Simulation summary

* BaCaSeS (P1): r2SCAN meta-GGA mean separation ⟨d⟩ between selenium and its 6 closest neighbors 3.123 angstrom
* Pb4Se3Te (C2/m): HSE06 hybrid DFT mean separation ⟨d⟩ between selenium and its 6 closest neighbors 3.103 angstrom
* SnThK2Se3S (Pm): r2SCAN meta-GGA mean separation ⟨d⟩ between selenium and its 6 closest neighbors 3.148 angstrom, mean separation ⟨d⟩ between sulfur and its 6 closest neighbors 3.114 angstrom
* BiLaNa2Se4 (P2/m): r2SCAN meta-GGA mean separation ⟨d⟩ between selenium and its 6 closest neighbors 3.028 angstrom